Simulation summary

| compound | symmetry | method | result |
|---|---|---|---|
| L11 NiCu | - | DFT-r2SCAN | ω_p 5.70 eV; Fermi velocity v_F (rms) 4.94 ×10⁵ m/s; resistivity–mean free path product (ρλ) 7.81 ×10⁻¹⁶ Ω m²; min. plasma freq. 5.25 eV; largest principal plasma frequency 5.92 eV; ρλ along the most favorable axis 7.07 ×10⁻¹⁶ Ω m² |
| Cs3RbCd2F9 | No. 164 | DFT-r2SCAN | ω_p 0.76 eV; Fermi velocity v_F (rms) 1.31 ×10⁵ m/s; resistivity–mean free path product (ρλ) 119 ×10⁻¹⁶ Ω m²; min. plasma freq. 0.70 eV; largest principal plasma frequency 0.79 eV; ρλ along the most favorable axis 116 ×10⁻¹⁶ Ω m² |
| NaNpS2 | No. 141 | r2SCAN shifted to the HSE06 gap | computed E_onset − E_g 0.15 eV; photon energy hν at the 10 per micron onset of direct absorption 1.56 eV; 589 nm absorption coefficient due to k-conserving transitions 17 per μm; maximum theoretical PV efficiency for a 0.5-micrometer-thick absorber (direct absorption only) 28.6 % |
| ordered SrPt2Sn1.5Si0.5 | No. 115 | DFT-r2SCAN | real dielectric function ε_1(633 nm) -10; imaginary part of the dielectric constant at a wavelength of 633 nm 13 |
| Na3BaSr2BiSb2 | No. 38 | r2SCAN+rVV10 shifted to the HSE06 gap | computed E_onset − E_g 0.26 eV; photon energy hν at the 10 per micron onset of direct absorption 2.05 eV; 589 nm absorption coefficient due to k-conserving transitions 11 per μm; maximum theoretical PV efficiency for a 0.5-micrometer-thick absorber (direct absorption only) 27.2 % |
| HfAuZn2 | Cmcm | DFT-r2SCAN | ⟨q_Bader⟩(Hf) 1.51 e; ⟨q_Bader⟩(Au) -1.29 e; ⟨q_Bader⟩(Zn) -0.11 e |
| Rb2Ac2HfSe6 | No. 12 | r2SCAN+rVV10 | formation energy from the elements -1.89 eV/atom |
| Pt2PdIn | No. 119 | DFT-r2SCAN | Fermi-level density of states g(E_F) in the presence of SOC 0.58 per eV per atom |